Calculated properties

hexagonal GaN (P63mc) with P substituting for 6.25% of the N atoms (2.7×10²¹ cm⁻³), regularly spaced neutral dopants, constrained to the pristine r2SCAN cell, no SO coupling; TASK on r2SCAN geometries (remark: not checked against measurements); dopant scattering potential for electrons (rms matrix element times cell volume, between states 0.61 Å⁻¹ apart and 1.21 eV from the band edge): 45 eV Å³
hexagonal GaN (P63mc) with Bi substituting for 2.78% of the N atoms (1.2×10²¹ cm⁻³), regularly spaced neutral dopants, constrained to the pristine r2SCAN cell, no SO coupling; HSE06 on r2SCAN geometries (remark: not checked against measurements); dopant scattering potential for electrons (rms matrix element times cell volume, between states 0.61 Å⁻¹ apart and 1.21 eV from the band edge): 81 eV Å³
C-doped BP (F-43m, 3.12% of B sites substituted, 1.3×10²¹ cm⁻³), regularly spaced neutral dopants, constrained to the pristine r2SCAN cell, no SO coupling; r2SCAN (remark: not checked against measurements); dopant scattering potential for electrons (rms matrix element times cell volume, between states 0.69 Å⁻¹ apart and 0.04 eV from the band edge): 47 eV Å³
substitutionally Cl-doped w-CdS (P6_3mc), Cl on 6.25% of the S sites, 1.2×10²¹ cm⁻³, periodic dopant array, charge state q = 0, cell fixed to the undoped r2SCAN+rVV10 lattice, no SOC; r2SCAN (remark: not checked against measurements); dopant scattering potential for electrons (rms matrix element times cell volume, between states 0.47 Å⁻¹ apart and 0.85 eV from the band edge): 62 eV Å³